With PBEsol, we obtain for Fe2Co3Pt3 [P-4m2] a volume of 12.6 Å³/atom.

With PET-MAD-S 1.6+D3(BJ) (machine-learned potential), we obtain for Pt3S2Se4 [C2/m] (ε_biax = -2.4% in the (001) plane) a volume of 20.1 Å³/atom.

Calculations on Hg3ZnS2Se2 [Cm] (same cell size and shape as Cd3ZnS2Se2) with r²SCAN yield a mean distance to the closest neighbouring atom of 2.468 Å and an average distance from the Hg site to its 4 nearest neighbors of 2.594 Å.

Calculations on Li2SrNb2O7 [I4/mmm] (+0.5% uniaxial strain along [001]) with PBE yield an average transverse strain of -0.081 %.